Relaxed structures from a DFT study of Ni(dmap)2 adsorbed on Al/Ni-terminated NiAl(110) precovered with 1.2 dmap per nm²

They can include metastable forms and reference structures, such as a clean host or a free molecule. Learned potentials proposed many of the starting structures, and made any amorphous part.

A slab (Al56C20H48N4Ni57O4, net moment 1.2 μB), relaxed in rev-vdW-DF2 with the first 56 atoms held:
189
Lattice="14.112 0 0 -4.704 11.6418 0 0 0 27.5" pbc="T T F"
Ni 0 0 6
Ni 7.056 0 6
Al 4.704 0.832 6
Al 11.76 0.832 6
Ni 2.352 1.663 6
Ni 9.408 1.663 6
Al 0 2.495 6
Al 7.056 2.495 6
Ni 4.704 3.326 6
Ni 11.76 3.326 6
Al 2.352 4.158 6
Al 9.408 4.158 6
Ni 0 4.989 6
Ni 7.056 4.989 6
Al -2.352 5.821 6
Al 4.704 5.821 6
Ni 2.352 6.652 6
Ni 9.408 6.652 6
Al 0 7.484 6
Al 7.056 7.484 6
Ni -2.352 8.316 6
Ni 4.704 8.316 6
Al 2.352 9.147 6
Al 9.408 9.147 6
Ni 0 9.979 6
Ni 7.056 9.979 6
Al -2.352 10.81 6
Al 4.704 10.81 6
Ni 3.528 0 8.037
Ni 10.584 0 8.037
Al 1.176 0.832 8.037
Al 8.232 0.832 8.037
Ni 5.88 1.663 8.037
Ni 12.936 1.663 8.037
Al 3.528 2.495 8.037
Al 10.584 2.495 8.037
Ni 1.176 3.326 8.037
Ni 8.232 3.326 8.037
Al -1.176 4.158 8.037
Al 5.88 4.158 8.037
Ni 3.528 4.989 8.037
Ni 10.584 4.989 8.037
Al 1.176 5.821 8.037
Al 8.232 5.821 8.037
Ni -1.176 6.652 8.037
Ni 5.88 6.652 8.037
Al 3.528 7.484 8.037
Al 10.584 7.484 8.037
Ni 1.176 8.316 8.037
Ni 8.232 8.316 8.037
Al -1.176 9.147 8.037
Al 5.88 9.147 8.037
Ni -3.528 9.979 8.037
Ni 3.528 9.979 8.037
Al 1.176 10.81 8.037
Al 8.232 10.81 8.037
Ni -0.011 0.025 10.042
Ni 2.348 1.671 10.006
Ni 9.41 1.663 10.042
Al 7.053 2.478 10.027
Ni 4.696 3.313 9.999
Al 9.404 4.136 10.048
Al 2.368 4.177 10.024
Al -2.359 5.838 10.031
Ni 2.347 6.654 10.016
Al 9.433 9.171 10.009
Al 4.697 0.812 10.068
Al 11.75 0.835 10.078
Al -0.01 2.502 10.087
Ni 0.001 4.976 10.067
Ni 7.054 4.997 10.093
Al 4.691 5.819 10.06
Ni 9.374 6.652 10.058
Al 0.013 7.493 10.054
Al 7.047 7.479 10.096
Ni -2.313 8.34 10.073
Ni 4.727 8.316 10.091
Al 2.361 9.148 10.055
Ni 7.041 9.965 10.063
Al -2.34 10.821 10.071
Al 4.704 10.809 10.06
Ni 2.328 11.62 10.063
Ni 11.759 3.328 10.159
Ni 0.01 9.981 10.183
Ni 1.3 3.373 11.921
Ni 10.576 4.986 11.933
Ni -1.169 6.674 11.942
Ni 8.332 8.425 11.906
Ni 10.558 0.006 12
Ni 5.895 1.644 11.952
Ni 12.915 1.602 12.018
Ni 8.186 3.303 11.956
Ni 3.511 4.972 11.99
Ni 5.765 6.644 11.999
Ni 1.189 8.352 11.966
Ni -3.538 9.977 11.96
Ni 3.53 9.973 11.978
Ni -1.158 11.626 12.017
Al 1.219 0.813 12.135
Al 8.236 0.82 12.138
Al 3.545 2.469 12.111
Al 5.827 4.092 12.096
Al 10.597 7.468 12.113
Al 8.231 10.838 12.141
Al -1.175 4.282 12.207
Al 8.287 5.745 12.212
Al 1.187 5.863 12.186
Al 3.482 7.483 12.165
Al 5.891 9.171 12.35
Al 10.511 2.509 12.39
Al -1.192 9.137 12.437
Al 1.209 10.823 12.561
O -1.043 3.062 13.528
O 7.252 6.51 13.506
O -1.15 9.148 14.274
O 0.981 10.907 14.4
H -2.229 7.402 14.544
H 3.595 2.349 14.578
H 5.775 1.835 14.654
H 11.328 4.783 14.681
H 4.966 7.119 14.749
N 6.087 8.888 14.71
N 10.649 2.776 14.826
H 8.203 8.922 14.764
H -3.653 9.233 14.788
H 5.058 10.715 14.819
H 7.473 0.192 14.864
H 8.567 2.483 14.876
C -0.917 2.728 14.889
H 9.587 4.585 14.873
C 7.017 6.521 14.9
H 4.022 9.279 14.852
H 7.413 10.503 14.918
H 11.819 1.082 15.005
H -0.181 1.9 14.955
H 5.658 4.831 14.995
H 9.541 1.014 15.12
C -1.824 8.249 15.141
Ni -0.907 10.931 15.138
H -3.964 11.414 15.057
C 10.56 4.197 15.201
H 7.373 4.394 15.173
C 5.894 7.505 15.207
C 7.349 9.446 15.214
C 4.97 9.697 15.22
H 0.647 4.143 15.313
C 1.79 11.601 15.334
C 9.47 2.083 15.36
C 11.861 2.125 15.364
C 6.617 5.147 15.437
H 7.955 6.842 15.401
C 5.814 1.297 15.618
H -0.095 7.064 15.593
C 3.606 2.291 15.673
C -0.347 3.884 15.708
H -0.969 4.785 15.666
C -3.032 9.01 15.674
H 2.57 2.18 16.02
N 4.41 1.128 16.104
H 4.021 3.236 16.076
C -0.83 7.67 16.143
C -3.77 11.265 16.13
H 2.518 9.782 16.243
H 6.391 1.914 16.337
H 10.659 4.318 16.3
H 5.751 7.541 16.308
H 7.392 9.373 16.32
H 4.976 9.715 16.328
N -2.659 10.312 16.294
H 10.478 8.404 16.382
H 11.828 2.115 16.475
H 9.397 2.208 16.46
H 6.512 5.174 16.535
H 1.206 0.587 16.583
C 2.024 10.711 16.553
H 9.418 10.896 16.624
H -0.272 8.467 16.656
H -0.239 3.583 16.764
H -1.332 7.034 16.891
H 1.062 10.42 17.001
H 2.643 11.214 17.314
C 4.39 1.135 17.582
C -2.429 10.111 17.738
H 3.35 1.166 17.93
H -1.567 9.457 17.906
H 4.883 0.251 17.996
H 4.901 2.04 17.965
H -3.32 9.646 18.207
H -2.248 11.072 18.229

A slab (Al56C20H48N4Ni57O4, net moment 1.2 μB), relaxed in rev-vdW-DF2 with the first 56 atoms held:
189
Lattice="14.112 0 0 -4.704 11.6418 0 0 0 27.5" pbc="T T F"
Ni 0 0 6
Ni 7.056 0 6
Al 4.704 0.832 6
Al 11.76 0.832 6
Ni 2.352 1.663 6
Ni 9.408 1.663 6
Al 0 2.495 6
Al 7.056 2.495 6
Ni 4.704 3.326 6
Ni 11.76 3.326 6
Al 2.352 4.158 6
Al 9.408 4.158 6
Ni 0 4.989 6
Ni 7.056 4.989 6
Al -2.352 5.821 6
Al 4.704 5.821 6
Ni 2.352 6.652 6
Ni 9.408 6.652 6
Al 0 7.484 6
Al 7.056 7.484 6
Ni -2.352 8.316 6
Ni 4.704 8.316 6
Al 2.352 9.147 6
Al 9.408 9.147 6
Ni 0 9.979 6
Ni 7.056 9.979 6
Al -2.352 10.81 6
Al 4.704 10.81 6
Ni 3.528 0 8.037
Ni 10.584 0 8.037
Al 1.176 0.832 8.037
Al 8.232 0.832 8.037
Ni 5.88 1.663 8.037
Ni 12.936 1.663 8.037
Al 3.528 2.495 8.037
Al 10.584 2.495 8.037
Ni 1.176 3.326 8.037
Ni 8.232 3.326 8.037
Al -1.176 4.158 8.037
Al 5.88 4.158 8.037
Ni 3.528 4.989 8.037
Ni 10.584 4.989 8.037
Al 1.176 5.821 8.037
Al 8.232 5.821 8.037
Ni -1.176 6.652 8.037
Ni 5.88 6.652 8.037
Al 3.528 7.484 8.037
Al 10.584 7.484 8.037
Ni 1.176 8.316 8.037
Ni 8.232 8.316 8.037
Al -1.176 9.147 8.037
Al 5.88 9.147 8.037
Ni -3.528 9.979 8.037
Ni 3.528 9.979 8.037
Al 1.176 10.81 8.037
Al 8.232 10.81 8.037
Ni -0.003 0.011 10
Al 11.748 0.832 10.028
Ni 2.348 1.685 10.025
Ni 9.406 1.672 10.022
Al 7.051 2.494 10.045
Ni 4.699 3.324 10.011
Al 9.395 4.156 10.05
Al 4.688 5.817 10.038
Ni 2.328 6.647 10.03
Al -0.002 7.499 10.034
Ni -2.326 8.349 10.046
Al 2.344 9.145 10.041
Al 9.418 9.149 10.044
Al 4.689 10.833 10.042
Al 4.687 0.831 10.078
Al 0 2.52 10.091
Ni 11.78 3.347 10.086
Al 2.346 4.166 10.076
Ni 0.003 5.009 10.14
Ni 7.055 5.008 10.081
Al 11.744 5.854 10.051
Ni 9.37 6.647 10.081
Al 7.051 7.488 10.094
Ni 4.723 8.32 10.067
Ni -0.003 9.994 10.137
Ni 7.047 9.963 10.103
Al -2.334 10.824 10.07
Ni 2.308 11.622 10.085
Ni 12.853 1.61 11.94
Ni 1.111 8.361 11.943
Ni 3.486 9.998 11.944
Ni 10.583 0.033 11.974
Ni 5.888 1.665 11.971
Ni 1.271 3.338 12.024
Ni 8.203 3.33 11.977
Ni 3.514 5.023 11.978
Ni 10.53 5 11.962
Ni 5.797 6.556 11.968
Ni -1.139 6.732 11.952
Ni 8.351 8.342 11.991
Ni -3.521 9.992 11.957
Ni -1.163 11.635 12.033
Al 1.19 0.813 12.07
Al 8.245 0.849 12.123
Al 5.842 4.127 12.127
Al 3.467 7.516 12.112
Al 10.621 7.485 12.127
Al 8.264 10.853 12.128
Al 3.548 2.492 12.168
Al 10.53 2.513 12.164
Al -1.276 4.28 12.179
Al 5.773 9.261 12.17
Al 8.217 5.787 12.359
Al 1.198 5.904 12.396
Al 1.173 10.823 12.505
Al -1.217 9.16 12.618
O 6.613 8.177 13.383
O -0.301 3.574 13.538
O 1.189 10.769 14.36
O -1.266 9.296 14.492
H -3.651 10.369 14.494
H 3.128 11.492 14.49
H 1.353 0.971 14.653
H 6.407 1.662 14.659
H 2.364 4.003 14.738
N 1.251 5.807 14.693
N 8.05 5.96 14.71
H -2.983 8.152 14.678
H 3.325 5.483 14.821
H 5.986 5.461 14.796
H -0.834 5.881 14.777
H 10.164 5.984 14.845
H 2.336 7.618 14.783
H 0.571 7.82 14.841
H 8.793 7.914 14.791
C 6.669 8.104 14.806
C -0.29 3.81 14.936
H 7.114 4.091 14.899
H 9.423 4.369 14.869
H 4.442 2.648 15.036
H 5.767 7.556 15.148
H 5.779 10.055 15.132
H 7.555 10.064 15.117
Ni -0.63 11.141 15.146
C 2.242 11.321 15.144
H 11.676 3.979 15.18
C 2.395 5.01 15.171
C 6.945 5.129 15.219
C -0.024 5.279 15.23
C 9.314 5.401 15.23
C 1.406 7.193 15.184
C 7.934 7.354 15.202
H 12.301 2.32 15.306
C -2.377 8.871 15.275
H 0.524 3.201 15.364
C 6.671 9.492 15.441
C -3.282 10.073 15.494
C 6.495 1.064 15.584
C 12.506 3.369 15.567
C 1.349 0.809 15.74
H 3.227 9.502 15.729
H 0.299 0.709 16.085
C 4.584 2.415 16.102
H 9.952 9.818 16.123
N -2.573 11.245 16.071
N 5.161 1.066 16.237
H 7.245 1.553 16.241
H 1.799 1.683 16.227
C 2.684 10.327 16.214
H 2.391 4.959 16.28
H 6.906 5.175 16.327
H -0.036 5.431 16.331
H 9.315 5.421 16.339
H -1.552 7.142 16.29
H 1.447 7.194 16.292
H 8.015 7.347 16.311
C -1.913 8.146 16.538
H 6.678 9.413 16.54
H 3.616 2.459 16.616
H 5.25 3.179 16.555
H 12.542 3.467 16.665
H 1.821 9.893 16.742
H 3.36 10.801 16.945
H -1.08 8.686 17.016
H -2.738 8.042 17.261
C -2.54 11.14 17.546
C 5.317 0.774 17.676
H 0.929 11.379 17.83
H -1.844 10.363 17.874
H -3.55 10.909 17.937
H 2.477 0.459 17.971
H 6.075 1.447 18.125
H 4.368 0.935 18.197

A slab (Al56C10H24N2Ni56O2), relaxed in rev-vdW-DF2 with the first 56 atoms held:
150
Lattice="14.112 0 0 -4.704 11.6418 0 0 0 27.5" pbc="T T F"
Ni 0 0 6
Ni 7.056 0 6
Al 4.704 0.832 6
Al 11.76 0.832 6
Ni 2.352 1.663 6
Ni 9.408 1.663 6
Al 0 2.495 6
Al 7.056 2.495 6
Ni 4.704 3.326 6
Ni 11.76 3.326 6
Al 2.352 4.158 6
Al 9.408 4.158 6
Ni 0 4.989 6
Ni 7.056 4.989 6
Al -2.352 5.821 6
Al 4.704 5.821 6
Ni 2.352 6.652 6
Ni 9.408 6.652 6
Al 0 7.484 6
Al 7.056 7.484 6
Ni -2.352 8.316 6
Ni 4.704 8.316 6
Al 2.352 9.147 6
Al 9.408 9.147 6
Ni 0 9.979 6
Ni 7.056 9.979 6
Al -2.352 10.81 6
Al 4.704 10.81 6
Ni 3.528 0 8.037
Ni 10.584 0 8.037
Al 1.176 0.832 8.037
Al 8.232 0.832 8.037
Ni 5.88 1.663 8.037
Ni 12.936 1.663 8.037
Al 3.528 2.495 8.037
Al 10.584 2.495 8.037
Ni 1.176 3.326 8.037
Ni 8.232 3.326 8.037
Al -1.176 4.158 8.037
Al 5.88 4.158 8.037
Ni 3.528 4.989 8.037
Ni 10.584 4.989 8.037
Al 1.176 5.821 8.037
Al 8.232 5.821 8.037
Ni -1.176 6.652 8.037
Ni 5.88 6.652 8.037
Al 3.528 7.484 8.037
Al 10.584 7.484 8.037
Ni 1.176 8.316 8.037
Ni 8.232 8.316 8.037
Al -1.176 9.147 8.037
Al 5.88 9.147 8.037
Ni -3.528 9.979 8.037
Ni 3.528 9.979 8.037
Al 1.176 10.81 8.037
Al 8.232 10.81 8.037
Ni 0 0.016 10.02
Al 11.743 0.827 10.03
Ni 2.342 1.68 10.05
Ni 9.394 1.663 10.035
Ni 4.698 3.326 10.018
Al 4.689 5.817 10.041
Ni 2.329 6.65 10.045
Al 0.006 7.499 10.048
Ni -2.341 8.33 10.025
Al 2.351 9.15 10.047
Ni 0.002 9.995 10.035
Ni 7.041 0 10.05
Al 4.693 0.841 10.068
Al 0.003 2.52 10.094
Al 7.045 2.495 10.058
Ni 11.78 3.34 10.08
Al 2.345 4.165 10.079
Al 9.396 4.153 10.051
Ni 0.006 5.009 10.149
Ni 7.062 5.012 10.083
Al 11.747 5.848 10.053
Ni 9.372 6.647 10.091
Al 7.053 7.49 10.089
Ni 4.721 8.322 10.081
Al 9.422 9.156 10.063
Ni 7.046 9.963 10.102
Al -2.35 10.823 10.065
Al 4.684 10.827 10.06
Ni 12.851 1.605 11.937
Ni 3.527 0.018 11.999
Ni 10.575 0.032 11.982
Ni 5.876 1.663 11.996
Ni 1.271 3.333 12.035
Ni 8.207 3.323 11.978
Ni 3.508 5.022 11.983
Ni 10.529 5.003 11.963
Ni 5.813 6.559 11.969
Ni -1.145 6.712 11.96
Ni 8.346 8.327 11.995
Ni 1.151 8.361 11.966
Ni -3.514 9.999 12
Ni 3.476 9.996 11.99
Al 1.185 0.812 12.14
Al 5.845 4.131 12.133
Al 3.482 7.503 12.124
Al 8.26 10.846 12.141
Al 8.224 0.837 12.199
Al 3.549 2.506 12.19
Al 10.531 2.51 12.162
Al -1.286 4.269 12.187
Al 10.629 7.495 12.161
Al -1.185 9.177 12.189
Al 5.778 9.262 12.182
Al 1.154 10.833 12.201
Al 8.22 5.775 12.399
Al 1.191 5.898 12.435
O 6.632 8.164 13.374
O -0.259 3.581 13.512
N 1.185 5.845 14.73
N 8.079 5.931 14.687
H 2.475 4.156 14.829
H 9.473 4.352 14.845
H 6.016 5.425 14.785
H 2.067 7.774 14.81
H 8.824 7.891 14.8
C 6.695 8.077 14.802
C -0.205 3.728 14.925
H 7.142 4.053 14.896
H 3.284 5.728 14.87
H -0.901 5.761 14.903
H 10.194 5.98 14.851
H 0.292 7.761 14.853
H 5.794 7.525 15.135
H 5.807 10.026 15.142
H 7.589 10.028 15.145
H 11.761 3.741 15.249
C 6.975 5.095 15.205
C 2.405 5.175 15.23
C 9.348 5.379 15.215
C 1.192 7.246 15.212
C 7.96 7.326 15.192
H 12.501 2.122 15.255
H 0.661 3.141 15.279
C -0.031 5.199 15.287
C 6.697 9.458 15.448
C 12.644 3.167 15.568
H 2.403 5.152 16.337
H 6.94 5.151 16.31
H 9.331 5.386 16.321
H 1.223 7.262 16.318
H 8.031 7.304 16.298
H -0.011 5.302 16.392
H 6.694 9.367 16.546
H 12.714 3.204 16.667
